Q: What does PET-OMat-S (machine-learned potential) give for the (11-20) facet of rhombohedral InBNP (R3m) (10.2 Å thick film)?
A: The surface energy is 0.90 J/m².

Task: estimate the HSE06@PBE result for a neutral vacancy on the N sublattice (site 2 of 4) in monoclinic ordered ZnGe0.5Si0.5N2 (Pc) (periodic cell with 32 atoms).
Answer: theoretical widest gap near the Fermi level 1.806 eV, theoretical gap between filled and empty levels 0.834 eV, net spin moment of the cell 1 μB and largest spin moment on one atom 0.138 μB

Experimentally, bulk SiO2 (quartz, P3121) has a band gap of 9.0 eV (approximate).
Task: estimate the HSE06@PBE result for the (0001) facet of α-quartz SiO2 (P3221) (7.3 Å thick film).
Answer: theoretical band gap 5.54 eV

Task: estimate the GGA-PBEsol result for Fe6Co5Ni (Pmmm).
Answer: density of states within about 0.4 eV of the Fermi level 0.995 states/eV per atom, spin polarisation near the Fermi level -68.98 % and largest spin moment on one atom 2.717 μB

Q: What does GGA-PBEsol give for a neutral H interstitial in Ge5Si3 (P3m1) (32-atom cell, Ge-rich)?
A: The defect formation energy is 1.34 eV.

Q: What does GGA-PBEsol give for W substituting for Ti in TiCo2NiSi5 (Imm2) (1 in 4)?
A: The substitution energy is 1.31 eV.

Task: estimate the GGA-PBE result for a neutral vacancy on the Ta sublattice in orthorhombic WTaCN (Pmm2) (32 atoms per supercell, pure elements as reference).
Answer: defect formation energy 5.40 eV

Task: estimate the LDA result for monoclinic MoTi4N5 (C2/m).
Answer: density of states within about 0.4 eV of the Fermi level 0.405 states/eV per atom

Q: What does GGA-PBE give for monoclinic BiScLi2S4 (C2/m)?
A: The shortest distance between two atoms is 2.609 Å.

Q: What does MACE-MPA-0 (machine-learned potential) give for orthorhombic ordered Ba0.5Sr0.5HfO3 (Cmmm)?
A: The shear modulus (Hill average) is 93.98 GPa, the Young's modulus (Hill average) is 234.2 GPa, the highest zone-centre vibration of the computed cell is 760.2 cm⁻¹, the Poisson's ratio (Hill average) is 0.246, the longitudinal speed of sound in a polycrystal is 5.992 km/s and the transverse speed of sound in a polycrystal is 3.478 km/s.

Q: What does GGA-PBEsol give for the (010) facet of monoclinic ordered YSc0.5Ga0.5N2 (Cm) (6.5 Å thick film)?
A: The ionization potential is 3.18 eV.

Task: estimate the LDA result for orthorhombic Ga2Co5FeTi4 (Amm2).
Answer: net moment 0.15 μB per atom